Calculated properties

| formula | system | functional | remark | binding energy of occupied level 1 (counted from the highest, with levels of like energy grouped) [eV] | binding energy of occupied level 2 (counted from the highest, with levels of like energy grouped) [eV] | binding energy of occupied level 3 (counted from the highest, with levels of like energy grouped) [eV] | binding energy of occupied level 4 (counted from the highest, with levels of like energy grouped) [eV] | binding energy of occupied level 5 (counted from the highest, with levels of like energy grouped) [eV] | binding energy of occupied level 6 (counted from the highest, with levels of like energy grouped) [eV] |
|---|---|---|---|---|---|---|---|---|---|
| gaseous HfEt(NMe2) | name: (dimethylamido)(ethyl)hafnium | G0W0@ωB97X-D3(BJ)//ωB97X-D3(BJ) | not checked against measurements; the spin-orbit correction may lower a closed shell slightly too much | 6.1 | 8.8 | 9.2 | 11.6 | 12.3 | 12.8 |